Computed values

amorphous InGaZnO4, O atom (bonded to 2 In and 1 Ga; to 2 In, 1 Ga and 1 Zn without the defect; 1.91 Å from the defect) at an O vacancy (charge +2; the missing O was bonded to 2 In and 2 Ga; nearest metals In at 2.2 Å, Ga at 2.3 Å, Ga at 2.4 Å, In at 2.7 Å and Ga at 3.3 Å) by r2SCAN meta-GGA (remark: such values missed their lab check; a learned potential made the glass) => ¹⁷O QCC (C_Q) 3.89 MHz, quadrupolar asymmetry 0.89
amorphous oxide of In and Zn in the atomic ratio 1:1, O atom (bonded to 1 In and 3 Zn; 2.64 Å from the defect) at an O vacancy (charge 0; the missing O was bonded to 2 In and 2 Zn; nearest metals In at 1.4 Å, Zn at 1.7 Å, In at 2.6 Å, Zn at 2.7 Å and Zn at 3.0 Å) by r2SCAN meta-GGA (remark: such values missed their lab check; a learned potential made the glass; it may ionize in a larger cell) => ¹⁷O QCC (C_Q) -1.96 MHz, quadrupolar asymmetry 0.28
amorphous oxide of In and Ga in the atomic ratio 2:1, O atom (bonded to 2 In and 1 Ga; 3.03 Å from the defect) at interstitial H (charge +1; as a hydroxyl; nearest metals Ga at 2.4 Å, In at 2.6 Å, Ga at 2.8 Å, Ga at 2.9 Å and In at 3.0 Å) by LAK on r2SCAN geometries (remark: such values missed their lab check; a learned potential made the glass) => ¹⁷O QCC (C_Q) 4.91 MHz
amorphous oxide of In and Ga in the atomic ratio 1:2, O atom (bonded to 1 In and 2 Ga; 3.94 Å from the defect) at an O vacancy (charge +2; the missing O was bonded to 1 In and 2 Ga; nearest metals In at 2.4 Å, Ga at 2.5 Å, Ga at 2.6 Å, Ga at 2.8 Å and Ga at 3.2 Å) by r2SCAN meta-GGA (remark: such values missed their lab check; a learned potential made the glass; includes a lasting rearrangement of the glass) => ¹⁷O QCC (C_Q) 5.17 MHz, quadrupolar asymmetry 0.59
amorphous oxide of Ga and Zn in the atomic ratio 1:1, O atom (bonded to 2 Ga and 1 Zn; 1.53 Å from the defect) at interstitial H (charge +1; as a hydroxyl; nearest metals Zn at 2.3 Å, Ga at 2.3 Å, Zn at 2.4 Å, Ga at 2.6 Å and Ga at 2.6 Å) by HSE06 on r2SCAN geometries (remark: such values missed their lab check; a learned potential made the glass) => ¹⁷O QCC (C_Q) 3.67 MHz
amorphous 3:2:1 indium-gallium-zinc oxide, O atom (bonded to 2 In and 1 Ga; 2.62 Å from the defect) at interstitial H (charge -1; as H on metal; nearest metals In at 1.9 Å, In at 1.9 Å, Zn at 2.3 Å, In at 2.7 Å and Ga at 3.3 Å) by r2SCAN meta-GGA (remark: such values missed their lab check; a learned potential made the glass; usually not the lowest form at this charge) => ¹⁷O QCC (C_Q) 4.28 MHz, quadrupolar asymmetry 0.88
amorphous 1:4:1 indium-gallium-zinc oxide, O atom (bonded to 1 In and 3 Ga; 3.07 Å from the defect) at an O vacancy holding one H (charge +1; as H on metal; the missing O was bonded to 1 In, 1 Ga and 1 Zn; nearest metals Ga at 1.9 Å, In at 2.1 Å, Zn at 2.2 Å, Ga at 3.5 Å and Zn at 3.6 Å) by LAK on r2SCAN geometries (remark: such values missed their lab check; a learned potential made the glass) => ¹⁷O QCC (C_Q) 2.69 MHz
amorphous oxide of Ga and Zn in the atomic ratio 5:1, O atom (bonded to 2 Ga and 1 Zn; 2.89 Å from the defect) at an O vacancy holding two H (charge +2; as one H on metal and a hydroxyl; the missing O was bonded to 3 Ga; nearest metals Ga at 1.9 Å, Ga at 2.0 Å, Ga at 2.1 Å, Zn at 3.0 Å and Ga at 3.1 Å) by LAK on r2SCAN geometries (remark: such values missed their lab check; a learned potential made the glass) => ¹⁷O QCC (C_Q) 6.06 MHz
amorphous In-Ga oxide (In:Ga = 1:5), O atom (bonded to 3 In and 1 Ga; 3.69 Å from the defect) at interstitial H (charge -1; as H on metal; nearest metals Ga at 1.6 Å, In at 2.0 Å, In at 3.3 Å, Ga at 3.4 Å and Ga at 3.5 Å) by HSE06 on r2SCAN geometries (remark: such values missed their lab check; a learned potential made the glass; usually not the lowest form at this charge) => ¹⁷O QCC (C_Q) 2.86 MHz
amorphous oxide of In and Zn in the atomic ratio 1:5, O atom (bonded to 4 Zn at 1.92 to 2.06 Å), defect-free, melt-quenched sample 6 by r2SCAN with semicore states (remark: such values missed their lab check; a learned potential made the glass; the sign means little, as η is near 1) => ¹⁷O QCC (C_Q) -2.21 MHz
amorphous oxide of In and Zn in the atomic ratio 2:1, O atom (bonded to 1 In and 2 Zn at 1.92 to 2.08 Å), defect-free, melt-quenched sample 4 by LAK on r2SCAN geometries (remark: such values missed their lab check; a learned potential made the glass) => ¹⁷O QCC (C_Q) 3.89 MHz
amorphous Ga-Zn oxide (Ga:Zn = 1:5), O atom (of a hydroxyl; neighbours Zn at 1.92 Å (which has 4 O), Zn at 2.08 Å (5 O), Zn at 2.09 Å (4 O); H at 1.003 Å; 1.0 Å from the defect) at interstitial H (charge +1; as a hydroxyl; nearest metals Zn at 2.5 Å, Zn at 2.6 Å, Zn at 2.6 Å, Zn at 2.7 Å and Zn at 2.7 Å) by r2SCAN meta-GGA (remark: such values missed their lab check; a learned potential made the glass; includes a lasting rearrangement of the glass) => ¹⁷O QCC (C_Q) -4.24 MHz, quadrupolar asymmetry 0.42
amorphous oxide of In and Zn in the atomic ratio 1:2, O atom (bonded to 3 In and 1 Zn at 2.05 to 2.24 Å), defect-free, melt-quenched sample 5 by LAK on r2SCAN geometries (remark: such values missed their lab check; a learned potential made the glass) => ¹⁷O QCC (C_Q) 1.19 MHz
amorphous 2:1:3 indium-gallium-zinc oxide, O atom (bonded to 1 In, 2 Ga and 1 Zn; 3.78 Å from the defect) at interstitial H (charge -1; as a hydroxyl; nearest metals Zn at 2.5 Å, Zn at 2.6 Å, Zn at 2.6 Å, Ga at 2.7 Å and In at 2.7 Å) by LAK on r2SCAN geometries (remark: such values missed their lab check; a learned potential made the glass; it may ionize in a larger cell; metals trap two of the electrons, and in HSE06 such forms are almost never as stable as charge +1; the sign means little, as η is near 1) => ¹⁷O QCC (C_Q) -1.52 MHz
amorphous oxide of Ga and Zn in the atomic ratio 2:1, O atom (bonded to 1 Ga and 3 Zn; 3.29 Å from the defect) at interstitial H (charge +1; as a hydroxyl; nearest metals Zn at 2.4 Å, Ga at 2.4 Å, Ga at 2.5 Å, Zn at 2.6 Å and Ga at 2.7 Å) by r2SCAN meta-GGA (remark: such values missed their lab check; a learned potential made the glass) => ¹⁷O QCC (C_Q) -1.53 MHz, quadrupolar asymmetry 0.55
amorphous oxide of Ga and Zn in the atomic ratio 1:2, O atom (bonded to 2 Ga and 1 Zn; 3.45 Å from the defect) at an O vacancy with one H 4.0 Å away (charge -1; as H on metal; the missing O was bonded to 1 Ga and 2 Zn; the metals nearest to the vacant site are Zn at 1.4 Å, Zn at 1.7 Å, Ga at 2.1 Å, Ga at 3.1 Å and Zn at 3.2 Å) by HSE06 on r2SCAN geometries (remark: such values missed their lab check; a learned potential made the glass; metals trap two of the electrons, and in HSE06 such forms are almost never as stable as charge +1) => ¹⁷O QCC (C_Q) 5.56 MHz
amorphous 1:3:6 indium-gallium-zinc oxide, O atom (bonded to 1 Ga and 3 Zn; 3.24 Å from the defect) at an O vacancy with one H 2.5 Å away (charge -1; as H on metal; the missing O was bonded to 1 Ga and 2 Zn; the metals nearest to the vacant site are Zn at 1.3 Å, Ga at 1.7 Å, Ga at 2.8 Å, Zn at 2.9 Å and Zn at 3.4 Å) by HSE06 on r2SCAN geometries (remark: such values missed their lab check; a learned potential made the glass; metals trap two of the electrons, and in HSE06 such forms are almost never as stable as charge +1) => ¹⁷O QCC (C_Q) 4.58 MHz
amorphous 1:3:2 indium-gallium-zinc oxide, O atom (bonded to 1 In, 1 Ga and 2 Zn at 1.88 to 2.27 Å), defect-free, melt-quenched sample 6 by LAK on r2SCAN geometries (remark: such values missed their lab check; a learned potential made the glass) => ¹⁷O QCC (C_Q) 2.84 MHz
amorphous 2:3:1 indium-gallium-zinc oxide, O atom (bonded to 1 In and 2 Ga at 1.85 to 2.27 Å), defect-free, melt-quenched sample 3 by LAK on r2SCAN geometries (remark: such values missed their lab check; a learned potential made the glass) => ¹⁷O QCC (C_Q) 5.18 MHz
amorphous 4:1:1 indium-gallium-zinc oxide, O atom (bonded to 3 In and 2 Zn; 3.55 Å from the defect) at interstitial H (charge +1; as a hydroxyl; nearest metals Ga at 2.6 Å, In at 2.6 Å, In at 2.8 Å, In at 3.0 Å and In at 3.3 Å) by LAK on r2SCAN geometries (remark: such values missed their lab check; a learned potential made the glass; the structure isn't a minimum in HSE06; includes a lasting rearrangement of the glass) => ¹⁷O QCC (C_Q) 2.21 MHz
amorphous 10:1:1 indium-gallium-zinc oxide, O atom (bonded to 2 In and 1 Ga; 3.57 Å from the defect) at interstitial H (charge +1; as a hydroxyl; nearest metals In at 2.5 Å, In at 2.6 Å, In at 2.6 Å, In at 2.7 Å and In at 3.2 Å) by LAK on r2SCAN geometries (remark: such values missed their lab check; a learned potential made the glass) => ¹⁷O QCC (C_Q) 3.36 MHz